Simulation summary

## SiH2(NEt2)2 adsorbed on bare Ti(0001), coverage 0.64 per nm², reacted: split into SiC8H20N2 (on Ti) and 2 × H (on Ti), 1 Si-H and 1 C-H bonds opened
r2SCAN+rVV10 results
remark: the slab's magnetism is unchecked; the slab's magnetism is probably much exaggerated
shortest bond from adsorbate Si to surface Ti: 2.56 Å
shortest bond from adsorbate C to surface Ti: 2.33 Å
shortest bond from adsorbate N to surface Ti: 2.21 Å
shortest bond from adsorbate H to surface Ti: 1.91 Å